DFT results

| compound | space group | system | theory | result |
|---|---|---|---|---|
| CHfNTi | P4/nmm | (001) facet, slab: large | r2SCAN meta-GGA | DFT-r2SCAN adsorption energy of atomic hydrogen 0.29 eV |
| Tl4TiO4 (thallium titanium oxide) | I-4 | (123) facet | r2SCAN+rVV10 | surface energy 0.39 J/m2 |
| Ni11Mn3O16 (nickel manganese oxide) | C2/m | - | r2SCAN+U | largest atom-resolved magnetic moment 4.17 Bohr magnetons; saturation magnetic polarisation Js 0.12 T; ferromagnetic stabilization energy relative to the lowest competing magnetic order -90 meV per magnetic atom |
| NOSc2 | P63/mmc | (0001) facet | r2SCAN meta-GGA | surface energy 1.83 J/m2 |